First-principles data

Task: estimate the LDA result for RbAg3Mg4Sb4 (I4mm) (remark: doubtful: it includes the strain energy of another functional's geometry).
Answer: energy of mixing from RbMgSb and AgMgSb in the P4/nmm structure 124.9 meV/atom